Calculated properties

compound  system  functional  result
gaseous InMe3(C2H4)⁺  doublet, cation of: (ethylene)trimethylindium  ωB97X-D3(BJ)  center-to-ligand d$_{min}$(In–C) 2.099 angstrom; maximum In–C distance (central atom to ligand) 2.799 angstrom; smallest C–In–C bond angle 96 °; maximum bond angle θ(C-In-C) 161 °; smallest C-In-C2H4 angle 96 degrees; largest C-In-C2H4 angle 97 degrees
gaseous InMe2(iBu)⁺  doublet, cation of: isobutyldimethylindium  ωB97X-D3(BJ)  center-to-ligand d$_{min}$(In–C) 2.095 angstrom; maximum In–C distance (central atom to ligand) 2.525 angstrom; smallest C–In–C bond angle 98 °; maximum bond angle θ(C-In-C) 160 °
gaseous InCpMe2⁻  doublet, rearranged, anion of: (cyclopentadienyl)dimethylindium  ωB97X-D3(BJ)  minimum In-C distance 2.194 angstrom
gaseous In(C5Me5)Me2⁺  doublet, cation of: dimethyl(pentamethylcyclopentadienyl)indium  ωB97X-D3(BJ)  center-to-ligand d$_{min}$(In–C) 2.107 angstrom; maximum In–C distance (central atom to ligand) 2.968 angstrom; angle C-In-C 146 °; smallest C-In-C5Me5 angle 98 degrees; largest C-In-C5Me5 angle 116 degrees
gaseous InMe2Et⁺  doublet, cation of: ethyldimethylindium  ωB97X-D3(BJ)  center-to-ligand d$_{min}$(In–C) 2.091 angstrom; maximum In–C distance (central atom to ligand) 2.541 angstrom; smallest C–In–C bond angle 97 °; maximum bond angle θ(C-In-C) 165 °
gaseous InMe2(OSiMe3)⁺  doublet, cation of: dimethyl(trimethylsiloxo)indium  ωB97X-D3(BJ)  center-to-ligand d$_{min}$(In–C) 2.085 angstrom; maximum In–C distance (central atom to ligand) 2.522 angstrom; distance between In and O 1.916 angstrom; angle C-In-C 103 °; min ∠C-In-O 93 °; widest C–In–O angle 164 °
gaseous InMe2(CH2tBu)  name: dimethyl(neopentyl)indium  ωB97X-D3(BJ)  center-to-ligand d$_{min}$(In–C) 2.155 angstrom; maximum In–C distance (central atom to ligand) 2.160 angstrom; smallest C–In–C bond angle 117 °; maximum bond angle θ(C-In-C) 124 °
gaseous InMe2(iPr)  name: isopropyldimethylindium  ωB97X-D3(BJ)  center-to-ligand d$_{min}$(In–C) 2.154 angstrom; maximum In–C distance (central atom to ligand) 2.168 angstrom; smallest C–In–C bond angle 119 °; maximum bond angle θ(C-In-C) 121 °
gaseous InMe(tBu)⁺  singlet, cation of: (tert-butyl)(methyl)indium  ωB97X-D3(BJ)  center-to-ligand d$_{min}$(In–C) 2.090 angstrom; maximum In–C distance (central atom to ligand) 2.130 angstrom; angle C-In-C 180 °
gaseous InMe2(vinyl)⁻  doublet, anion of: dimethyl(vinyl)indium  ωB97X-D3(BJ)  center-to-ligand d$_{min}$(In–C) 2.213 angstrom; maximum In–C distance (central atom to ligand) 2.221 angstrom; smallest C–In–C bond angle 106 °; maximum bond angle θ(C-In-C) 111 °
gaseous InMe3(SMe2)⁺  doublet, cation of: (dimethyl sulfide)trimethylindium  ωB97X-D3(BJ)  center-to-ligand d$_{min}$(In–C) 2.112 angstrom; maximum In–C distance (central atom to ligand) 2.602 angstrom; distance between In and S 2.623 angstrom; smallest C–In–C bond angle 96 °; maximum bond angle θ(C-In-C) 152 °; min ∠C-In-S 91 °
gaseous InMeF(dmp)  name: (3-dimethylaminopropyl)fluoro(methyl)indium  ωB97X-D3(BJ)  center-to-ligand d$_{min}$(In–C) 2.134 angstrom; maximum In–C distance (central atom to ligand) 2.151 angstrom; distance between In and F 2.014 angstrom; distance between In and N 2.338 angstrom; angle C-In-C 142 °; min ∠C-In-F 106 °